rhombohedral HfZr2S6 (space group R-3), two-dimensional crystal, 1L by rVV10 => cleavage energy 0.37 J m-2
triclinic PtTeSe4 (space group P-1), two-dimensional crystal, N = 3 layers by PET-OMat-S+D3(BJ) (machine-learned potential) => cleavage energy 0.48 J m-2